First-principles data

Calculations on trigonal Ge2Al2O5 (space group No. 164) with r2SCAN+rVV10 yield a calculated band-gap energy of 0.00 eV. Calculations on tetragonal Zn2HgSeTe2 (space group No. 119) (on the lattice of Cd2HgSeTe2) with DFT-HSE06 yield a calculated band-gap energy of 0.68 eV. With DFT-PBE, we obtain for W3MoO12 (space group P4mm) (+0.75% biaxial strain in the (001) plane) (remark: doubtful: the gap is so narrow that the bands may be crossed or inverted) a calculated band-gap energy of 0.09 eV. Calculations on hexagonal Zn5Ga (space group No. 187) (-1.5% uniaxial strain along [1-100]) with PBEsol+D3(BJ) yield a calculated band-gap energy of 0.00 eV. Calculations on tetragonal GeSiO4 (space group No. 82) (-2.4% biaxial strain in the (110) plane) with revTPSS yield a calculated band-gap energy of 5.18 eV. With DFT-PBEsol, we obtain for orthorhombic SnGeO3 (space group No. 38) a calculated band-gap energy of 1.47 eV. With DFT-PBEsol, we obtain for orthorhombic Sc3V3Bi2 (space group No. 38) (at 1 GPa) (remark: doubtful) a calculated band-gap energy of 0.00 eV. Calculations on rhombohedral LaYCr2O6 (space group No. 146) with HSE03 yield a calculated band-gap energy of 4.14 eV. Calculations on VCrN2 (space group P63/mmc) with DFT-PBE (remark: doubtful) yield a calculated band-gap energy of 0.00 eV. With DFT (LDA), we obtain for orthorhombic Mo5Ni (space group No. 65) (at 7.5 GPa) a calculated band-gap energy of 0.00 eV. With AM05, we obtain for orthorhombic MnAl6 a calculated band-gap energy of 0.00 eV. Experiment gives it a band gap of 0 eV (metallic, no gap). Calculations on tetragonal rutile stannic oxide with HSE06@PBE yield a calculated band-gap energy of 2.75 eV. Measurements on SnO2 (P42/mnm) find a band gap of 3.5 eV (rutile). With DFT-PBEsol, we obtain for TeSe (space group P1) (P1 order with 67% unlike pairs) (remark: doubtful: the gap is so narrow that the bands may be crossed or inverted) a calculated band-gap energy of 0.07 eV. As measured, Se0.5Te0.5 (alloy, P3121) has an optical gap of 0.75 eV (approximate, nominal composition, optical absorption). With LDA (VWN), we obtain for monoclinic Hf4TiN5 (space group No. 12) (+4.5% shear strain between [010] and [001]) a calculated band-gap energy of 0.00 eV. Calculations on NbSe2Br2 (space group C2/m) (+1.2% biaxial strain in the (001) plane) with HSE06@PBE yield a calculated band-gap energy of 1.21 eV. With B3PW91, we obtain for tetragonal Al2PAs (space group No. 115) a calculated band-gap energy of 2.55 eV.